Computed values

- Ag3CuNi2Sn2 [Amm2]: PET-OMat-S (machine-learned potential) (remark: without LO-TO splitting) top optical phonon 192 cm-1
- ordered W<sub>0.5</sub>Mo<sub>0.5</sub>Se<sub>2</sub> [Pmmn]: MACE-MPA-0+D3(BJ) (machine-learned potential) (remark: without LO-TO splitting) top optical phonon 321 cm-1